compound, space group, method, result
Rb2As3, Fmmm, r²SCAN+rVV10 shifted to the HSE06 gap, refractive index at 589 nm (along a) 1.88; refractive index at 589 nm (along b) 1.88; refractive index at 589 nm (along c) 1.08
Cs2OsBr2F4, Fmmm, r²SCAN+rVV10 shifted to the HSE06 gap, refractive index at 589 nm (along a) 2.00; refractive index at 589 nm (along b) 1.72; refractive index at 589 nm (along c) 1.68
Na8As2Se, C2/m, r²SCAN+rVV10 shifted to the HSE06 gap, refractive index at 589 nm (along b) 2.69; refractive index at 589 nm (at 5° from c) 2.81; refractive index at 589 nm (nearly perpendicular to the bc plane) 2.94
FrCrF4, P-62m, r²SCAN+U shifted to the HSE06 gap, refractive index at 589 nm (across c) 1.56; refractive index at 589 nm (along c) 1.55